DFT results

We ran MS2 on Ga2Ru2Sr in I4/mmm and found that its average volume per atom is 18.9 Å3/atom.

We ran LDA+U on ordered CaHf0.5Ti0.5O3 in I4/m and found that its calculated Eg^dir is 3.325 eV.

When Ag2MgS4Sn in P-42m is calculated with HSE06 hybrid DFT, the electron effective mass is 0.22 m_0.

In the lab, S2Sn (hexagonal, P-3m1) shows a band gap of 2.22 eV (300 K). When S2Sn in P-6m2 is calculated with HSE06+D3(BJ), the calculated band gap is 1.14 eV.

When LaLuSb2 in P4/mmm is calculated with PET-OMat-S (machine-learned potential), the formation enthalpy is -1.08 eV per atom.

We ran MS-B86bl on TiPd2Al in P63/mmc and found that its mean density of states in a window of roughly ±0.2 eV centred on EF is 0.674 states/eV per atom.

When Nb2PtSe6 in C2/m (+0.8% biaxial strain in the (010) plane) is calculated with r²SCAN+D3(BJ), the longest Se–neighbour distance in the first coordination sphere is 2.753 angstrom and the ε⊥ (normal to the (010) plane) is -0.225 %.

When Ba2CuO3 in Immm (-1.6% biaxial strain in the (001) plane) is calculated with DFT-LDA, the mean density of states in a window of roughly ±0.2 eV centred on EF is 0.120 states/eV per atom.